Simulation summary

* Ti3Nb2 intermetallic (No. 139), neutral H_{i}, 25-atom cell, Nb-rich: SG4 (remark: doubtful: it includes the strain energy of another functional's geometry) formation energy -0.64 eV
* KLiS (potassium lithium sulfide) (No. 194), (11-20)-oriented surface, 10.4 Å film: DFT-HSE06 computed band gap 3.29 eV
* MnHfF6 (manganese hafnium fluoride) (No. 148), Nb_{Hf}, 1 in 4: DFT-r2SCAN computed widest gap near the Fermi level 1.561 eV, computed gap between filled and empty levels 0.758 eV
* Ba2ScIrO6 (barium scandium iridium oxide) (No. 225), neutral V_{O}, 30-atom cell: r2SCAN+rVV10 density of states within about 0.4 eV of the Fermi level 0.273 states/eV per atom, spin polarisation near the Fermi level -80.11 %, net spin moment of the cell 6 μB, largest spin moment on one atom 1.111 μB
* Ba2H2Se (No. 164), neutral H_{i}, 30-atom cell: TPSS computed widest gap near the Fermi level 2.595 eV, computed gap between filled and empty levels 0.000 eV
* TiNb2Mo5 intermetallic (No. 139): DFT-r2SCAN density of states within about 0.4 eV of the Fermi level 0.791 states/eV per atom
* Mg3Y3RhPd2 intermetallic (No. 157), neutral V_{Pd}, 27-atom cell, from the pure elements: DFT-HSE06 (remark: doubtful: it includes the strain energy of another functional's geometry) formation energy 2.55 eV
* AlIn3NP3 (No. 8), neutral Al_{In} (site 2 of 6), 48-atom cell: DFT-HSE06 computed gap between filled and empty levels 0.000 eV
* Tl3In2I5 (C2/m), neutral In-on-Tl antisite (site 2 of 2), 30-atom cell, from the pure elements: DFT-HSE06 (remark: doubtful: it includes the strain energy of another functional's geometry) formation energy 0.47 eV
* SrMg2PtIn intermetallic (No. 107), (100)-oriented surface, 13.1 Å film: SOGGA work function 3.30 eV
* Au2Co2Mn2NNi2 (No. 69): PBEsol+SOC net magnetic moment 1.01 μB/atom
* SrAuAs (strontium gold arsenide) (No. 187): DFT-HSE06 density of states within about 0.4 eV of the Fermi level 0.145 states/eV per atom
* Gd2B3C2 (Cmmm): DFT-HSE06 computed band gap 0.00 eV
* SrRhGe3 (strontium rhodium germanide) (No. 107), (100)-oriented surface, 6.6 Å film: DFT (LDA) (remark: doubtful: it includes the strain energy of another functional's geometry) surface energy 1.08 J/m2
* Sc2Cu2Si3 (P21/m), neutral Cu-on-Sc antisite (9-fold site), 28-atom cell: DFT-HSE06 density of states within about 0.4 eV of the Fermi level 0.188 states/eV per atom
* Mg2HfTi3O10 (Cm), neutral Ti vacancy (site 3 of 3), 48-atom cell: DFT-HSE06 computed widest gap near the Fermi level 2.272 eV, computed gap between filled and empty levels 2.272 eV, net spin moment of the cell 0.000 μB, largest spin moment on one atom 0.784 μB